PBE predicts that Ta$_{3}$C$_{2}$N in R-3m has a ΔH$_{f}$ of -0.74 eV/atom.
r2SCAN+rVV10 predicts that NaC$_{9}$ in Cmmm has a ΔH$_{f}$ of 0.02 eV/atom.
r2SCAN+U predicts that NiTeO$_{3}$ in Pnma has a ΔH$_{f}$ of -1.18 eV/atom.
r²SCAN gives In4PbBi5 in I-4 a ΔH$_{f}$ of -0.02 eV/atom.
PBE0 predicts that ordered CsHg$_{0.5}$Cd$_{0.5}$F$_{3}$ in Fm-3m has a ΔH$_{f}$ of -2.33 eV/atom.
PBE predicts that Ta$_{2}$WOs$_{3}$Si$_{3}$ in Ima2 has a ΔH$_{f}$ of -0.38 eV/atom.
r²SCAN gives SrGe$_{3}$O$_{6}$ in P-31c a ΔH$_{f}$ of -1.93 eV/atom.
r2SCAN+rVV10 predicts that MoKrI$_{3}$ in Pmma has a ΔH$_{f}$ of -0.32 eV/atom.
r²SCAN gives WNiSi in P-62m a ΔH$_{f}$ of -0.31 eV/atom.
r2SCAN+rVV10 predicts that Ag$_{2}$Mn$_{3}$Te$_{4}$ in I-42m has a ΔH$_{f}$ of -0.36 eV/atom.
r²SCAN predicts that CsBaP in F-43m has a ΔH$_{f}$ of -0.71 eV/atom.
r²SCAN gives Sc$_{6}$Rh$_{16}$Si$_{7}$ in Fm-3m a ΔH$_{f}$ of -1.01 eV/atom.